First-principles data

Compound	Method	Remark	Result
Cu substitutional at the In site of freestanding single-layer InSe	HSE06	a charge is only barely stable	ground-state charge for electron chemical potential at midgap 0.00 e; maximum stable charge state 1 e; q_min (stable charge states) -1 e
missing S atom in an unsupported single layer of 2H-WS2 under an in-plane biaxial tensile strain of 4%	r2SCAN+rVV10	-	ground-state charge for electron chemical potential at midgap 0.00 e
substrate-free 1L 2H-MoS2 with one Zr adatom	HSE06	a further charge may be stable	ground-state charge for electron chemical potential at midgap 1 e; maximum stable charge state 2 e; q_min (stable charge states) 0.00 e
substrate-free 1L 2H-WSe2 containing an intralayer Se interstitial	HSE06	-	ground-state charge for electron chemical potential at midgap 0.00 e; maximum stable charge state 1 e; q_min (stable charge states) -1 e
K adatom on freestanding monolayer 1T-SnS2	HSE06	-	ground-state charge for electron chemical potential at midgap 1 e; maximum stable charge state 1 e; q_min (stable charge states) 0.00 e
an adatom of P on free-standing monolayer 2H-MoTe2	r2SCAN+rVV10	-	ground-state charge for electron chemical potential at midgap 0.00 e
Br adsorbed on free-standing single-layer h-BN	r2SCAN+rVV10	-	ground-state charge for electron chemical potential at midgap -1 e
Os on Mo's site in free-standing monolayer 2H-MoSe2	dielectric-dependent range-separated hybrid r2SCAN	-	ground-state charge for electron chemical potential at midgap 0.00 e; maximum stable charge state 2 e; q_min (stable charge states) -1 e
Cl_N(inner) in freestanding 1L MoSi2N4	HSE06	-	ground-state charge for electron chemical potential at midgap 0.00 e; maximum stable charge state 1 e; q_min (stable charge states) 0.00 e
an adatom of F on free-standing monolayer SnO	HSE06	-	ground-state charge for electron chemical potential at midgap -1 e; maximum stable charge state 1 e; q_min (stable charge states) -1 e
vanadium-for-platinum substitution in an isolated 1T-phase PtSe2 monolayer	rev-vdW-DF2	-	ground-state charge for electron chemical potential at midgap 0.00 e
adjacent Se vacancies on opposite sides of the layer in free-standing monolayer 1T-HfSe2	dielectric-dependent range-separated hybrid r2SCAN	a further charge may be stable	ground-state charge for electron chemical potential at midgap 2 e; maximum stable charge state 2 e; q_min (stable charge states) 0.00 e